HSE06+D3(BJ) gives an interstitial H defect in the near-interface region of an amorphous Al2O3/monolayer MoS2 stack (0.3 Å inside 1L MoS2 from interface #2, 1 O neighbours at charge +1, 1 S neighbours at charge -1) (remark: one site in one model; a metastable level; this method missed its lab check) a thermodynamic charge transition level ε(0/-1) relative to the valence band maximum of monolayer MoS2 of 1.91 eV, a (0/-1) thermodynamic charge transition level referenced to the conduction-band minimum of monolayer MoS2, positive downward of 0.21 eV, a thermodynamic charge-state transition energy (0/-1) measured from the valence band top of amorphous Al2O3 of 3.04 eV and an E_CBM(a-Al2O3) − ε(0/-1) of 2.40 eV.
HISS predicts that a Mo vacancy near the amorphous SiO2/monolayer MoS2 interface (monolayer MoS2 side of interface 1, 3.1 Å in, site with 6 S neighbours) (remark: one site in one model; includes a wider rearrangement of the stack; the carrier is trapped on other atoms nearby; a broken-symmetry spin state; the same calculation in HSE06 missed its lab check) has a thermodynamic charge transition level ε(0/-1) relative to the valence band maximum of monolayer MoS2 of 1.00 eV and a thermodynamic charge transition level ε(-1/-2) relative to the valence band maximum of monolayer MoS2 of 1.47 eV.